With r2SCAN+rVV10, we obtain for vacancy-compensated Gd-doped Pca2₁ Hf₀.₅Zr₀.₅O₂, Gd on 6.25% of cation sites and vacancies on 1.56% of O sites (film constrained in plane to the (001) net of the polar phase, biaxially strained by +2%, own lowest-energy orientation, alloy modeled by one Hf₁₅Zr₁₅Gd₂O₆₃ SQS) a mean qB(Gd) of 2.20 e, a mean qB(Hf) of 2.73 e, a mean qB(Zr) of 2.69 e and a mean qB(O) of -1.36 e.